Calculated properties

At the r2SCAN meta-GGA level, P2ScY (space group R-3m) shows a bulk modulus of 95 GPa. According to HSE06 hybrid DFT, CdIr7 (space group Fm-3m) has a lowest optical phonon at the zone centre (negative if imaginary) of 74.18 cm⁻¹. At the DFT-LDA level, Cu2GeTe4Zn (space group I-4) (remark: doubtful: it includes the strain energy of another functional's geometry) shows a formation energy of -0.13 eV/atom. According to PET-OMat-S (machine-learned potential), AgLaNiZn (space group R3m) has a bulk modulus of 69 GPa. At the HSE06 hybrid DFT level, Al2C3Ta (space group P-3m1) (-2% biaxial strain in the (10-10) plane) shows a lowest optical phonon at the zone centre (negative if imaginary) of 71.07 cm⁻¹. According to r2SCAN meta-GGA, Rb2NaInBr4 (space group P2/m) has a density of 3.576 g/cm³, a mean distance to the nearest neighbour of 3.219 Å, a lattice constant a of 8.059 Å, a lattice constant b of 4.677 Å, a lattice constant c of 8.196 Å and a β of the conventional cell of 109.2 °. At the HSE12s level, AcLaS4Tl2 (space group P2/m) shows a transverse speed of sound in a polycrystal of 1.875 km/s and an elastic Debye temperature of 199.1 K. At the r²SCAN+rVV10 level, hafnium indium carbide (space group R-3m) shows a density of states within about 0.2 eV of the Fermi level of 0.211 states/eV per atom and a mean Fermi velocity of 6.990 10⁵ m/s. At the r²SCAN+D3(BJ) level, HfZr3Se6Te2 (space group P3m1) (+1.5% biaxial strain in the (0001) plane, other dimensions held) shows a density of states within about 0.4 eV of the Fermi level of 0.176 states/eV per atom, an energy relative to the unstrained cell of 4.381 meV/atom and a mean in-plane stress, positive in tension of 1.720 GPa. At the r2SCAN meta-GGA level, MgS2Zn (space group Pna21) shows a formation energy of -1.32 eV/atom. At the r2SCAN meta-GGA level, Li4TiS4 (space group I-42m) shows a theoretical smallest direct gap of 3.170 eV. At the DFT (PBEsol) level, Al3P2As (space group I-4m2) (remark: doubtful) shows a lattice thermal conductivity along the c axis at 300 K of 30.36 W/(m K). According to MS2, OScY3 (space group Pm-3m) has a formation energy of -1.18 eV/atom. At the r2SCAN meta-GGA level, CsNa2Sc3Se6 (space group Cm) shows a lowest optical phonon at the zone centre (negative if imaginary) of 63.59 cm⁻¹, a mean electronic relative permittivity of 6.074 and a long-wavelength refractive index (mean over directions) of 2.465. According to DFT (PBEsol), K2PdS2 (space group Cmc21) has a static dielectric constant of 9.4. According to SevenNet-0 (machine-learned potential), AlIr2Zn (space group P4/mmm) has an elastic constant C44 of 54.14 GPa, a Poisson's ratio (Hill average) of 0.431, a longitudinal speed of sound in a polycrystal of 4.507 km/s, a transverse speed of sound in a polycrystal of 1.566 km/s and an elastic Debye temperature of 219.2 K. According to rigid-ion Morse (force field), MnSiO3 (space group R-3) (+0.8% biaxial strain in the (0001) plane) has a lowest optical phonon at the zone centre (negative if imaginary) of 156.8 cm⁻¹. According to DFT (PBEsol), CrO8Sn2Ti (space group Immm) has a bulk modulus of 215 GPa. According to HSE06 hybrid DFT, ILi2LuO6 (space group R-3) (at 8 GPa) has a theoretical band gap of 5.13 eV. According to r²SCAN+D3(BJ)-ATM, La2LuO6Sc (space group P21/c) has a theoretical smallest direct gap of 4.534 eV. According to CHGNet 0.3.0 (machine-learned potential), Cs2F6LiMo (space group Fm-3m) has a lowest optical phonon at the zone centre (negative if imaginary) of 61.81 cm⁻¹. According to DFT (PBEsol), OSc3Ta (space group Pm-3m) has a resistivity at 300 K of 58.9 μΩ cm. At the DD-RSH-CAM level, TlGaCl3F3 (space group P1) shows a theoretical band gap of 3.85 eV. According to r²SCAN+D3(BJ)-ATM, N8Sc5Y3 (space group P4mm) has a hole mass (harmonic mean over directions) of 0.430 m_e.